diamond cubic Si (space group Fd-3m, no. 227), substitutional Ta impurity (Ta_Si), charge 0, spin 1/2, about D2d symmetry, nucleus: Si with 4 Si at 2.35 to 2.36 Å, 3.9 Å from the atom with the most spin, mean of 8 alike by DD-PBE0 on HSE06 geometries (remark: the isotropic part lacks core polarization) -> isotropic ²⁹Si hyperfine parameter A_iso -35.9 MHz, axial spin-dipolar term b of the ²⁹Si A-tensor (A∥ = a_iso + 2b) -1.16 MHz